Computed values

* hexagonal K₃As in No. 194, Ge_As defect, on 1 of 6 sublattice sites: HSE06 highest spin moment of any atom 0.244 Bohr magnetons
* orthorhombic NbWMo₂(010) in No. 35, t_film = 4.5 Å: PET-MAD-S 1.6 (machine-learned potential) surface energy σ 2.80 J/m2
* tetragonal La₂SbF₂Cl in No. 99, Va_F⁰ defect, calculated in a cell of 24 atoms: PBE mean outward displacement of first-shell atoms from the defect site 0.001 Å, largest displacement magnitude among host-lattice atoms 0.245 Å
* monoclinic Ge₅Si₉ in No. 5, Va_Si⁰ defect (site 2 of 5), calculated in a cell of 28 atoms: PBE computed HOMO-LUMO gap 0.000 eV
* AlAs, (10-10) film, thickness t ≈ 14 Å: r²SCAN+rVV10 ionization energy 5.62 eV
* wurtzite ZnSe in No. 186, Cu_Zn defect, 8.33% Cu doping, +2% biaxial strain in the (0001) plane: PBEsol unit-cell parameter a 4.059 Å, c-axis length 6.425 Å, ⟨d⟩ from the doped site to its 4 NNs 2.410 Å, volume change per atom -0.631 %
* Na4H3F in P4/mmm, (110) surface, 9.6 Å film: LDA (remark: doubtful: it includes the strain energy of another functional's geometry) surface energy σ 0.43 J/m2
* trigonal AlBNP(11-20) in No. 156, t_film = 9.5 Å: r2SCAN electron affinity (EA) 3.24 eV
* KNa2AuO2 in Pnnm, neutral K vacancy, 24-atom cell: RPBE (remark: doubtful) net magnetic moment of the simulation cell (spin only) 0.998 Bohr magnetons
* rhombohedral ordered Ga₀.₇₅Al₀.₂₅P₀.₂₅As₀.₇₅(11-20) in No. 160, t_film = 9.9 Å: PBEsol computed min. direct gap 1.110 eV
* Nb, (110) film, ~12 Å thick, outermost Nb replaced by Fe: PBEsol vacuum work function 4.11 eV
* orthorhombic InAl₂P₂As(100) in No. 44, t_film = 8.0 Å: PBEsol average nearest-neighbor distance 2.389 Å, slab thickness d between the centres of the outermost atoms 6.727 Å, separation of the closest pair of atoms 2.325 Å
* cubic PtPdSi in No. 216, Au_Pd defect, on 1 of 8 sublattice sites: r2SCAN electronic DOS in a window of about ±0.4 eV centered on the Fermi energy 0.397 states/eV per atom
* rhombohedral TaNb₂C₃ in No. 155: AM05 electronic DOS in a window of about ±0.4 eV centered on the Fermi energy 0.747 states/eV per atom, ΔH_mix relative to NbC (P-6m2) and TaC (P-6m2) 0.286 meV/atom
* rutile MgF₂(100) in No. 136, t_film = 4.6 Å: PBEsol surface energy σ 0.76 J/m2
* graphite (C) in No. 194, Hᵢ⁰ defect, 36-atom cell, μi = μi(pure element): RPBE (remark: doubtful: it includes the strain energy of another functional's geometry) formation energy E_f 1.76 eV
* orthorhombic ZnGeAsP in No. 24: PBEsol atomic volume 21.0 Å³/atom
* CuAu-ordered Ga2AsSb in P-4m2, Sn substituting for Sb, under +2.4% of biaxial strain in the (001) plane, 25% Sn: PBEsol unit-cell parameter a 4.278 Å, c-axis length 5.746 Å, ⟨d⟩ from the doped site to its 4 NNs 2.603 Å, volume change per atom 0.151 %
* marcasite-type FeSe2 in Pnnm: r2SCAN computed width of the largest electronic gap close to EF 0.755 eV, computed HOMO-LUMO gap 0.755 eV; vs expt.: band gap = 0.9 eV
* rhombohedral ordered Ge₀.₁Si₀.₉ in No. 160, Ge_Si⁰ defect (site 3 of 9), calculated in a cell of 30 atoms: HSE06 computed width of the largest electronic gap close to EF 1.118 eV, computed HOMO-LUMO gap 1.118 eV
* CsCl-type VMn(110), t_film = 15.9 Å: PBE (remark: doubtful) vacuum work function 4.45 eV
* orthorhombic In₃P₂Sb in No. 44: PET-OMat-S (machine-learned potential) enthalpy of formation -0.16 eV atom⁻¹
* rock-salt BaO(110) in No. 225, t_film = 11.7 Å: rigid-ion Morse (force field) surface energy σ 1.00 J/m2
* HfTiN2 in P4/nmm, (100) surface, 9.4 Å film: PBE average nearest-neighbor distance 2.100 Å, slab thickness d between the centres of the outermost atoms 7.809 Å, separation of the closest pair of atoms 2.007 Å